First-principles data

Within RPBE, Fe in Im-3m (in tension along [110], other stresses relaxed) (remark: functionals differ widely for this metal) is found to have a true tensile stress (at 1% tensile strain) of 1.94 GPa, a true tensile stress (at 2.5% tensile strain) of 4.50 GPa, a true tensile stress (at 5% tensile strain) of 8.79 GPa, a true tensile stress (at 7.5% tensile strain) of 12.5 GPa, a true tensile stress (at 10% tensile strain) of 15.5 GPa and a true tensile stress (at 12.5% tensile strain) of 18.1 GPa.
A loss peak (mostly the O-C stretch of CH3 bonded to O) in the infrared difference spectrum (after less before, reacting groups only, field normal to the surface, 20 cm-1 line width) of the step O-Hf(OMe)3* → O-HfH(OMe)2* + H2C=O (earlier: Hf(OMe)4 monomer binds at O-H and loses OMe as MeOH) on α-cristobalite SiO<sub>2</sub>(101) slab bearing 4.9 single silanols (≡Si-OH) per square nanometer of surface (A<sub>cell</sub> = 1.6 nm²) was studied in r²SCAN+rVV10 (remark: not checked against measurements; the product may have lower forms), where its infrared intensity lost (per cell, as that of one line of the same height) equals 160 km/mol.